Calculated properties

| Compound | Case | Method | Remark | Bulk resistivity at room temperature [μΩ cm] | observed |
|---|---|---|---|---|---|
| WC-type NbN | -1% [11-20] uniaxial strain | DFT (PBEsol) | doubtful | 29.9 | unstrained NbN (phase not stated): resistivity 78 μΩ cm |